Within r2SCAN+rVV10//rev-vdW-DF2, MoO2Cl2 on Mo(110) with 14.3 preadsorbed Zn atoms per nm² (surface cell area 1.12 nm²) (remark: the same calculation in rev-vdW-DF2 missed its lab check on clean surfaces; it may split as it lands) is found to have a ΔΔE_ads vs. clean surface (positive = weaker binding) of 3.78 eV.
Within optB88-vdW//rev-vdW-DF2, HCOOH adsorbed on the Ru(0001) surface with 1.9 preadsorbed EtCp ligands per nm² (surface cell area 1.59 nm²) (remark: the same calculation in rev-vdW-DF2 missed its lab check on clean surfaces; the clean surface's cell may differ in width) is found to have a ΔΔE_ads vs. clean surface (positive = weaker binding) of 0.02 eV.